First-principles data

Crystal; Case; Method; Remark; Result
gaseous In(allyl)Me; name: (allyl)(methyl)indium; G0W0@ωB97X-D3(BJ)//ωB97X-D3(BJ); not checked against measurements; "EB of occupied level 7 (numbered from the HOMO, degenerate levels grouped) 12.9 eV; EB of occupied level 8 (numbered from the HOMO, degenerate levels grouped) 13.5 eV; EB of occupied level 9 (numbered from the HOMO, degenerate levels grouped) 13.7 eV; EB of occupied level 10 (numbered from the HOMO, degenerate levels grouped) 14.5 eV; EB of occupied level 11 (numbered from the HOMO, degenerate levels grouped) 15.8 eV; EB of occupied level 12 (numbered from the HOMO, degenerate levels grouped) 18.3 eV"
gaseous Si(NSi2H6); name: (disilylamido)silicon; G0W0@ωB97X-D3(BJ)//ωB97X-D3(BJ); not checked against measurements; "EB of occupied level 7 (numbered from the HOMO, degenerate levels grouped) 13.8 eV; EB of occupied level 8 (numbered from the HOMO, degenerate levels grouped) 13.9 eV; EB of occupied level 9 (numbered from the HOMO, degenerate levels grouped) 15.5 eV; EB of occupied level 10 (numbered from the HOMO, degenerate levels grouped) 15.8 eV; EB of occupied level 11 (numbered from the HOMO, degenerate levels grouped) 18.1 eV; EB of occupied level 12 (numbered from the HOMO, degenerate levels grouped) 18.7 eV"
gaseous ZrEtCl; name: chloro(ethyl)zirconium; G0W0@ωB97X-D3(BJ)//ωB97X-D3(BJ); "not checked against measurements; a ground state's spin is unsure"; "EB of occupied level 7 (numbered from the HOMO, degenerate levels grouped) 13.7 eV; EB of occupied level 8 (numbered from the HOMO, degenerate levels grouped) 15.3 eV; EB of occupied level 9 (numbered from the HOMO, degenerate levels grouped) 15.9 eV; EB of occupied level 10 (numbered from the HOMO, degenerate levels grouped) 20.2 eV; EB of occupied level 11 (numbered from the HOMO, degenerate levels grouped) 24.0 eV; EB of occupied level 12 (numbered from the HOMO, degenerate levels grouped) 35.8 eV"
gaseous GeMeCl2; name: dichloro(methyl)germanium; G0W0@ωB97X-D3(BJ)//ωB97X-D3(BJ); not checked against measurements; "EB of occupied level 7 (numbered from the HOMO, degenerate levels grouped) 13.0 eV; EB of occupied level 8 (numbered from the HOMO, degenerate levels grouped) 13.3 eV; EB of occupied level 9 (numbered from the HOMO, degenerate levels grouped) 13.5 eV; EB of occupied level 10 (numbered from the HOMO, degenerate levels grouped) 15.3 eV; EB of occupied level 11 (numbered from the HOMO, degenerate levels grouped) 16.9 eV; EB of occupied level 12 (numbered from the HOMO, degenerate levels grouped) 17.5 eV"
gaseous MoCl(CO)5; name: pentacarbonylchloromolybdenum; G0W0@ωB97X-D3(BJ)//ωB97X-D3(BJ); not checked against measurements; "EB of occupied level 7 (numbered from the HOMO, degenerate levels grouped) 11.0 eV; EB of occupied level 8 (numbered from the HOMO, degenerate levels grouped) 11.3 eV; EB of occupied level 9 (numbered from the HOMO, degenerate levels grouped) 14.4 eV; EB of occupied level 10 (numbered from the HOMO, degenerate levels grouped) 14.7 eV; EB of occupied level 11 (numbered from the HOMO, degenerate levels grouped) 15.5 eV; EB of occupied level 12 (numbered from the HOMO, degenerate levels grouped) 16.2 eV"
gaseous GeF(OH)3; name: fluorotrihydroxygermane; G0W0@ωB97X-D3(BJ)//ωB97X-D3(BJ); -; EB of occupied level 7 (numbered from the HOMO, degenerate levels grouped) 18.0 eV
gaseous BrO2; name: bromine dioxide; G0W0@ωB97X-D3(BJ)//ωB97X-D3(BJ); not checked against measurements; "EB of occupied level 7 (numbered from the HOMO, degenerate levels grouped) 16.3 eV; EB of occupied level 8 (numbered from the HOMO, degenerate levels grouped) 16.5 eV; EB of occupied level 9 (numbered from the HOMO, degenerate levels grouped) 16.7 eV; EB of occupied level 10 (numbered from the HOMO, degenerate levels grouped) 16.8 eV; EB of occupied level 11 (numbered from the HOMO, degenerate levels grouped) 23.1 eV; EB of occupied level 12 (numbered from the HOMO, degenerate levels grouped) 24.0 eV"
gaseous GeMe3(OSiH3); name: trimethyl(siloxy)germane; G0W0@ωB97X-D3(BJ)//ωB97X-D3(BJ); -; "EB of occupied level 7 (numbered from the HOMO, degenerate levels grouped) 14.3 eV; EB of occupied level 8 (numbered from the HOMO, degenerate levels grouped) 14.7 eV; EB of occupied level 9 (numbered from the HOMO, degenerate levels grouped) 16.4 eV; EB of occupied level 10 (numbered from the HOMO, degenerate levels grouped) 18.2 eV"
gaseous HfCl4(OMe2); name: tetrachloro(dimethyl ether)hafnium; G0W0@ωB97X-D3(BJ)//ωB97X-D3(BJ); not checked against measurements; "EB of occupied level 7 (numbered from the HOMO, degenerate levels grouped) 12.6 eV; EB of occupied level 8 (numbered from the HOMO, degenerate levels grouped) 12.8 eV; EB of occupied level 9 (numbered from the HOMO, degenerate levels grouped) 13.0 eV; EB of occupied level 10 (numbered from the HOMO, degenerate levels grouped) 13.6 eV; EB of occupied level 11 (numbered from the HOMO, degenerate levels grouped) 14.5 eV; EB of occupied level 12 (numbered from the HOMO, degenerate levels grouped) 14.9 eV"
gaseous WClBr; name: bromochlorotungsten; G0W0@ωB97X-D3(BJ)//ωB97X-D3(BJ); "not checked against measurements; a ground state's spin is unsure"; "EB of occupied level 7 (numbered from the HOMO, degenerate levels grouped) 12.4 eV; EB of occupied level 8 (numbered from the HOMO, degenerate levels grouped) 12.7 eV; EB of occupied level 9 (numbered from the HOMO, degenerate levels grouped) 13.6 eV; EB of occupied level 10 (numbered from the HOMO, degenerate levels grouped) 13.9 eV; EB of occupied level 11 (numbered from the HOMO, degenerate levels grouped) 23.8 eV; EB of occupied level 12 (numbered from the HOMO, degenerate levels grouped) 24.7 eV"
gaseous Rh(allyl)3; name: tris(allyl)rhodium; G0W0@ωB97X-D3(BJ)//ωB97X-D3(BJ); not checked against measurements; "EB of occupied level 7 (numbered from the HOMO, degenerate levels grouped) 10.8 eV; EB of occupied level 8 (numbered from the HOMO, degenerate levels grouped) 12.2 eV; EB of occupied level 9 (numbered from the HOMO, degenerate levels grouped) 12.9 eV; EB of occupied level 10 (numbered from the HOMO, degenerate levels grouped) 13.2 eV; EB of occupied level 11 (numbered from the HOMO, degenerate levels grouped) 13.5 eV; EB of occupied level 12 (numbered from the HOMO, degenerate levels grouped) 14.5 eV"
gaseous SiMe3(StBu); name: (tert-butanethiolato)trimethylsilane; G0W0@ωB97X-D3(BJ)//ωB97X-D3(BJ); -; "EB of occupied level 7 (numbered from the HOMO, degenerate levels grouped) 13.2 eV; EB of occupied level 8 (numbered from the HOMO, degenerate levels grouped) 13.7 eV; EB of occupied level 9 (numbered from the HOMO, degenerate levels grouped) 13.9 eV; EB of occupied level 10 (numbered from the HOMO, degenerate levels grouped) 14.4 eV; EB of occupied level 11 (numbered from the HOMO, degenerate levels grouped) 15.0 eV; EB of occupied level 12 (numbered from the HOMO, degenerate levels grouped) 15.3 eV"
gaseous PtCl(CO)2; name: dicarbonylchloroplatinum; G0W0@ωB97X-D3(BJ)//ωB97X-D3(BJ); not checked against measurements; "EB of occupied level 7 (numbered from the HOMO, degenerate levels grouped) 11.2 eV; EB of occupied level 8 (numbered from the HOMO, degenerate levels grouped) 11.6 eV; EB of occupied level 9 (numbered from the HOMO, degenerate levels grouped) 11.6 eV; EB of occupied level 10 (numbered from the HOMO, degenerate levels grouped) 12.1 eV; EB of occupied level 11 (numbered from the HOMO, degenerate levels grouped) 12.2 eV; EB of occupied level 12 (numbered from the HOMO, degenerate levels grouped) 13.2 eV"
gaseous Si(NH2)(NMe2)2; name: amidobis(dimethylamido)silicon; G0W0@ωB97X-D3(BJ)//ωB97X-D3(BJ); not checked against measurements; "EB of occupied level 7 (numbered from the HOMO, degenerate levels grouped) 12.2 eV; EB of occupied level 8 (numbered from the HOMO, degenerate levels grouped) 12.7 eV; EB of occupied level 9 (numbered from the HOMO, degenerate levels grouped) 13.0 eV; EB of occupied level 10 (numbered from the HOMO, degenerate levels grouped) 13.7 eV; EB of occupied level 11 (numbered from the HOMO, degenerate levels grouped) 14.6 eV; EB of occupied level 12 (numbered from the HOMO, degenerate levels grouped) 15.0 eV"
gaseous TaO2Br; name: bromodioxotantalum; G0W0@ωB97X-D3(BJ)//ωB97X-D3(BJ); not checked against measurements; "EB of occupied level 7 (numbered from the HOMO, degenerate levels grouped) 13.2 eV; EB of occupied level 8 (numbered from the HOMO, degenerate levels grouped) 13.6 eV; EB of occupied level 9 (numbered from the HOMO, degenerate levels grouped) 24.1 eV; EB of occupied level 10 (numbered from the HOMO, degenerate levels grouped) 27.8 eV"
gaseous GeCl2(thf); name: dichloro(tetrahydrofuran)germanium; G0W0@ωB97X-D3(BJ)//ωB97X-D3(BJ); -; "EB of occupied level 7 (numbered from the HOMO, degenerate levels grouped) 12.4 eV; EB of occupied level 8 (numbered from the HOMO, degenerate levels grouped) 13.1 eV; EB of occupied level 9 (numbered from the HOMO, degenerate levels grouped) 13.1 eV; EB of occupied level 10 (numbered from the HOMO, degenerate levels grouped) 13.5 eV; EB of occupied level 11 (numbered from the HOMO, degenerate levels grouped) 13.7 eV; EB of occupied level 12 (numbered from the HOMO, degenerate levels grouped) 15.0 eV"